First-principles data

With r²SCAN, we obtain for cubic Mn₂FeRu (F-43m) an average volume per atom of 14 Å3/atom.
Calculations on tetragonal Y₂Pd₃AgSi₄ (P-4m2) with r²SCAN yield a formation enthalpy of -0.8 eV atom⁻¹.
Calculations on monoclinic K₂B₂Se₇ (C2/c) with HSE yield a theoretical E_gap of 2.7 eV.
With r2SCAN+rVV10, we obtain for triclinic C₁₄H₂₄N₆O₁₂S₂Zn (P-1) a theoretical direct band gap of 2.43 eV.
Calculations on triclinic C₄H₆O₆ (2,3-dihydroxybutanedioic acid) (P-1) with r2SCAN+rVV10 yield a H–O nearest-neighbor distance of 0.98 Å, a C–H nearest-neighbor distance of 1.09 Å and a C–O nearest-neighbor distance of 1.22 Å.
With r²SCAN, we obtain for triclinic Sr₂MnN₃ (P-1) a formation enthalpy of -0.9 eV atom⁻¹.
With r²SCAN, we obtain for orthorhombic Sr₂PdRhN₂ (Pmmm) a 4d-projected electron count per Pd site in the occupied bands of 8.9, an occupied Pd 4d band center relative to the Fermi level of -3.31 eV, a 4d-projected electron count per Rh site in the occupied bands of 8.0, an occupied Rh 4d band center relative to the Fermi level of -2.33 eV, a 2p-projected electron count per N site in the occupied bands of 4.3 and an occupied N 2p band center relative to the Fermi level of -3.79 eV.
With r²SCAN, we obtain for orthorhombic YIr₂In₅ (Immm) a V_zz at the Y nucleus of 14.5 ×10²¹ V/m² and an asymmetry parameter of the electric field gradient at Y of 0.45.
Calculations on hexagonal Zr₂Zn₂InGa (P-6m2) with r²SCAN yield a reflectance at 450 nm of 44 %, a reflectance at 550 nm of 46 %, a reflectance at 633 nm of 50 % and a reflectance at 650 nm of 51 %.
Calculations on monoclinic K₂NbBr₆ (potassium hexabromoniobate(IV)) (P2₁/c) with HSE yield a theoretical E_gap of 1.4 eV.
With r²SCAN, we obtain for hexagonal Sc₂TeSe (P-6m2) an average volume per atom of 23 Å3/atom.
With r²SCAN, we obtain for trigonal WRe₃Be₈ (P3m1) a real part of the dielectric function at 633 nm of 2.2 and an ε_2 at 633 nm of 24.